Calculated properties

With PBEsol, from the optical spectrum, we obtain for Ge1 In8 O8 (space group Fm-3m) (wavelength: 633, thickness: 10) an ω_p,intra of 2.56 eV.